First-principles data

Task: estimate the PBEsol+D3(BJ) result for B2 C8 Hg1 N8 (P$\bar{3}$m1).
Answer: volume 16.2 Å³ per atom

Q: What does PET-MAD-S 1.6 (machine-learned potential) give for Au4 Pd1 Y1 (R3m)?
A: The volume is 19.1 Å³ per atom.